First-principles data

When Sr2ZrPbO6 in P21/c is calculated with DFT-PBEsol, the E_f is -2.59 eV per atom.

When MgGa2GeN4 in #121 is calculated with DFT (LDA), the E_f is -0.82 eV per atom.

When Sr3AsIBr2 in P4/mmm is calculated with DFT-r2SCAN, the E_f is -2.08 eV per atom.

We ran HSE06+D3(BJ) on ZrPt2Se3Te3 in #156 and found that its E_f is -0.66 eV per atom.

We ran MS2 on Cu3VS3Te in #160 (remark: doubtful: it includes the strain energy of another functional's geometry) and found that its E_f is -0.46 eV per atom.

We ran PET-OMAD-S (machine-learned potential) on Ag2TlBSe4 in #82 and found that its E_f is -0.11 eV per atom.

We ran PET-OMat-S (machine-learned potential) on NiCuAl in #63 and found that its E_f is -0.41 eV per atom.

When Pb2GeSSe5 in #156 is calculated with rVV10, the E_f is -0.09 eV per atom.

We ran DFT (LDA) on C2SbO3 in C2/m (remark: doubtful: it includes the strain energy of another functional's geometry) and found that its E_f is -1.01 eV per atom.

We ran DFT-HSE06 on ScGeSbSe4 in #160 (remark: doubtful: it includes the strain energy of another functional's geometry) and found that its E_f is -0.80 eV per atom.

We ran DFT-r2SCAN on HfSi3C4 in P-4m2 and found that its E_f is -0.21 eV per atom.

We ran HSE06+D3(BJ) on HfPtS3Te in #156 and found that its E_f is -1.13 eV per atom.

When K2MgZrS4 in P2/m is calculated with PET-MAD-S 1.6 (machine-learned potential), the E_f is -1.76 eV per atom.

We ran PET-OMAD-S (machine-learned potential) on ordered Mg0.25Hg0.5Zn0.25S in #121 and found that its E_f is -0.65 eV per atom.

When SrCa2Si in #123 is calculated with DFT (LDA), the E_f is -0.20 eV per atom.

When ZrSe2I2 in C2/m is calculated with r2SCAN+D3(BJ), the E_f is -1.19 eV per atom.